ωB97X-D3(BJ) predicts that the entrance complex for the MoI3 + SiCl3I abstraction channel of the gas-phase MoI4 + SiCl3 reaction (total spin 3/2) has a Mo–I distance (bond broken in the reaction) of 2.54 Å, a molybdenum-iodine bond order from Mayer analysis for the bond that the reaction breaks of 1.23, a d(Si–I) for the bond formed by the reaction of 3.25 Å and a Si-I MBO (bond formed on reaction) of 0.12.